DFT results

| Crystal | Case | Theory | Remark | Result |
|---|---|---|---|---|
| low-density a-InGaZnO4 (ρ = 5.24 g/cm³) | Zn atom (bonded to 4 O; 3.62 Å from the defect) at an O vacancy (charge 0; the missing O was bonded to 1 In, 1 Ga and 1 Zn; nearest metals In at 1.4 Å, Ga at 1.4 Å, Zn at 2.6 Å, Zn at 3.4 Å and Zn at 3.5 Å) | r2SCAN meta-GGA | such values missed their lab check; a learned potential made the glass | C_Q(⁶⁷Zn) 37.9 MHz; electric-field-gradient (EFG) asymmetry η 0.46 |
| a-InGaZnO (In:Ga:Zn = 1:3:6) | Zn atom (bonded to 4 O; 3.60 Å from the defect) at an O vacancy holding one H (charge -1; as H on metal; the missing O was bonded to 1 In, 2 Ga and 1 Zn; nearest metals Ga at 1.7 Å, Ga at 1.7 Å, Zn at 1.9 Å, In at 2.6 Å and Ga at 3.2 Å) | HSE06 on r2SCAN geometries | such values missed their lab check; a learned potential made the glass; metals trap two of the electrons, and in HSE06 such forms are almost never as stable as charge +1 | C_Q(⁶⁷Zn) 48.5 MHz |
| amorphous In-Zn oxide (In:Zn = 1:3) | Zn atom (bonded to 4 O; 3.87 Å from the defect) at interstitial H (charge -1; as a hydroxyl; nearest metals Zn at 2.6 Å, In at 2.7 Å, In at 2.8 Å, Zn at 2.9 Å and Zn at 2.9 Å) | HSE06 on r2SCAN geometries | such values missed their lab check; a learned potential made the glass; it may ionize in a larger cell; metals trap two of the electrons, and in HSE06 such forms are almost never as stable as charge +1 | C_Q(⁶⁷Zn) -26.7 MHz |
| a-InGaZnO (In:Ga:Zn = 1:1:2) | Zn atom (bonded to 4 O; 3.02 Å from the defect) at an O vacancy (charge 0; the missing O was bonded to 2 In and 2 Zn; nearest metals Zn at 1.7 Å, In at 2.2 Å, In at 2.6 Å, Zn at 3.0 Å and Ga at 3.1 Å) | LAK on r2SCAN geometries | such values missed their lab check; a learned potential made the glass | C_Q(⁶⁷Zn) 24.5 MHz |
| a-InGaZnO (In:Ga:Zn = 1:3:2) | Zn atom (bonded to 4 O at 1.94 to 2.02 Å), defect-free, melt-quenched sample 4 | r2SCAN meta-GGA | such values missed their lab check; a learned potential made the glass; the sign means little, as η is near 1 | C_Q(⁶⁷Zn) -14.1 MHz; electric-field-gradient (EFG) asymmetry η 0.91 |
| amorphous In-Ga-Zn oxide (In:Ga:Zn = 2:1:1) | Zn atom (bonded to 5 O at 2.02 to 2.37 Å), defect-free, quenched sample 6 | HSE06 on r2SCAN geometries | such values missed their lab check; a learned potential made the glass | C_Q(⁶⁷Zn) -10.9 MHz |
| a-InGaZnO (In:Ga:Zn = 1:1:4) | Zn atom (bonded to 4 O; 3.66 Å from the defect) at an O vacancy holding one H (charge -1; as H on metal; the missing O was bonded to 2 Ga and 1 Zn; nearest metals Ga at 1.8 Å, Zn at 1.9 Å, Ga at 2.7 Å, Ga at 3.1 Å and Ga at 3.4 Å) | HSE06 on r2SCAN geometries | such values missed their lab check; a learned potential made the glass; it may ionize in a larger cell; metals trap two of the electrons, and in HSE06 such forms are almost never as stable as charge +1 | C_Q(⁶⁷Zn) 22.9 MHz |